Compound, Symmetry, System, Method, QTAIM charge of the Ta atom with the defect in the +3 charge state [e], QTAIM charge of the Ta atom with the defect in the +2 charge state [e], QTAIM charge of the Ta atom with the defect in the +1 charge state [e], QTAIM charge of the Ta atom with the defect in the 0 charge state [e], QTAIM charge of the Ta atom with the defect in the -1 charge state [e]
MgAl2O4 spinel, Fd-3m, Ta on Mg's site, r2SCAN, 2.92, 2.51, 2.03, 1.46, 0.87